{"formula": "In(110)/Sr4As2O(001) junction", "xc": "r2SCAN+rVV10", "remark": "this method failed a lab check: work of separation", "work of separation [J/m²]": 0.826}
{"formula": "VH2(110)/BAs(110) junction", "xc": "r2SCAN+rVV10", "shortest distance across [Å]": 1.83, "interface dipole [eV]": -1.22}
{"formula": "MnSb2Te4 in bilayer form", "xc": "r2SCAN+rVV10", "normal stiffness [GPa/nm]": 31.2, "shear stiffness [GPa/nm]": 15.1, "gap between the layers' outermost nuclei [Å]": 3.08}
{"formula": "monoclinic MoTe2(001)/LiCl(100) junction", "xc": "r2SCAN+rVV10", "remark": "this method failed a lab check: work of separation", "work of separation [J/m²]": 0.218}
{"formula": "BaSe(100)/trigonal GeO2(10-11) junction", "xc": "r2SCAN+rVV10", "shortest distance across [Å]": 2.33}
{"formula": "TaOs4Al3", "sg": "P4/mmm", "case": "partner: MgO(001)", "xc": "DFT-r2SCAN", "work of adhesion to MgO(001) by r2SCAN [J/m²]": 2.35}
{"formula": "Zn5Si2O8(O2)", "sg": "P42/ncm", "xc": "DFT-r2SCAN", "formation energy [eV per atom]": -1.95}
{"formula": "cubic ZnS(110)/CoF2(100) junction", "xc": "r2SCAN+rVV10", "work of separation [J/m²]": 0.710, "shortest distance across [Å]": 1.92, "interface dipole [eV]": -0.264}
{"formula": "PbGeO3/NaSbO3 on La0.5Y0.5AlO3(001)", "xc": "a dielectric-dependent hybrid + spin-orbit coupling", "remark": "this method failed a lab check: barrier for electrons", "electron barrier from the first layer into the second [eV]": 1.17}
{"formula": "cubic ZnS(111)A/ε-GaSe(0001) junction", "xc": "r2SCAN+rVV10", "work of separation [J/m²]": 0.377, "shortest distance across [Å]": 2.97, "interface dipole [eV]": 0.599}
{"formula": "Sb3Hf on amorphous ZrO2", "xc": "DFT-r2SCAN", "remark": "a learned potential made the glass", "work function of the parted electrode [eV]": 4.05, "unrelaxed work of separation [J/m²]": 1.36}
{"formula": "amorphous Al2O3 with a BePt metal gate", "xc": "DFT-r2SCAN", "remark": "a learned potential made the glass", "work function of the parted electrode [eV]": 4.38, "unrelaxed work of separation [J/m²]": 2.21}